crystal & space group & case & method & remark & result \\
\hline
cubic Laves phase YbNi$_2$ & - & - & PBEsol & doubtful & average DOS within approximately ±0.4 eV of the Fermi level 4.864 states/eV per atom \\
Ti$_2$ZnN & P6$_3$/mmc, no. 194 & Bi-for-Ti substitution ($\mathrm{Bi_{Ti}}$), 25% Bi-doped & r2SCAN & - & average DOS within approximately ±0.4 eV of the Fermi level 0.440 states/eV per atom \\
MnPtCu$_2$ & I4/mmm, no. 139 & Ga-for-Cu substitution ($\mathrm{Ga_{Cu}}$), 25% Ga-doped & LDA & - & average DOS within approximately ±0.4 eV of the Fermi level 0.415 states/eV per atom; spin polarization P close to the Fermi level -19.90 %; M$_{tot}$ per cell 7.889 μ_B; max. atomic spin moment m$_s$ 3.497 μ_B \\
Y3RhSi3 & P-1 & - & HISS & - & average DOS within approximately ±0.4 eV of the Fermi level 0.411 states/eV per atom \\
Pt$_9$Cu$_2$In & P4/mmm, no. 123 & neutral Pt-site vacancy ($\mathrm{V_{Pt}}$) (site 1 of 4), simulation box of 24 atoms & AM05 & - & average DOS within approximately ±0.4 eV of the Fermi level 0.865 states/eV per atom \\
NaBa3Ta2O9 & P-3m1 & - & LDA & - & average DOS within approximately ±0.4 eV of the Fermi level 0.619 states/eV per atom \\
CaAg$_8$Zn$_4$ & C2/m, no. 12 & - & LDA & - & average DOS within approximately ±0.4 eV of the Fermi level 0.341 states/eV per atom \\
TiNiSb & F$\bar{4}$3m, no. 216 & Sn-for-Sb substitution ($\mathrm{Sn_{Sb}}$), substituted fraction x = 1/8 & r2SCAN & - & average DOS within approximately ±0.4 eV of the Fermi level 1.095 states/eV per atom \\
Co$_3$AuSb$_{12}$ & R$\bar{3}$, no. 148 & neutral Sb-site vacancy ($\mathrm{V_{Sb}}$) (next to 1 Au, 1 Co and 2 Sb), simulation box of 32 atoms & r2SCAN & - & average DOS within approximately ±0.4 eV of the Fermi level 0.351 states/eV per atom \\
MgPtCu$_4$ & F$\bar{4}$3m, no. 216 & Ag-for-Mg substitution ($\mathrm{Ag_{Mg}}$), substituted fraction x = 1/4 & HSE06 & - & average DOS within approximately ±0.4 eV of the Fermi level 0.272 states/eV per atom \\
ZrTiF$_6$ & R$\bar{3}$m, no. 166 & Nb-for-Zr substitution ($\mathrm{Nb_{Zr}}$), substituted fraction x = 1/4 & LDA & doubtful: the run may have ended in a false, metastable or unconverged electronic or spin state & average DOS within approximately ±0.4 eV of the Fermi level 0.547 states/eV per atom; spin polarization P close to the Fermi level 3.25 %; M$_{tot}$ per cell 0.281 μ_B \\
Ta$_2$Ni$_3$Zn & P6$_3$/mmc, no. 194 & - & HSE06 & - & average DOS within approximately ±0.4 eV of the Fermi level 0.743 states/eV per atom \\
SrCu & Pnma, no. 62 & neutral B interstitial ($\mathrm{B_{i}}$), simulation box of 32 atoms & HSE06 & - & average DOS within approximately ±0.4 eV of the Fermi level 0.484 states/eV per atom \\
ScGaAl & P$\bar{6}$m2, no. 187 & W-for-Sc substitution ($\mathrm{W_{Sc}}$), substituted fraction x = 1/12 & HSE06 & - & average DOS within approximately ±0.4 eV of the Fermi level 0.292 states/eV per atom \\
Ti$_2$VSi$_2$Ge & Cmmm, no. 65 & - & TM & - & average DOS within approximately ±0.4 eV of the Fermi level 0.657 states/eV per atom \\
Ba$_2$Zn$_2$Al & C2/m, no. 12 & Au-for-Zn substitution ($\mathrm{Au_{Zn}}$) (9-fold site), substituted fraction x = 1/12 & BEEF-vdW & - & average DOS within approximately ±0.4 eV of the Fermi level 0.771 states/eV per atom \\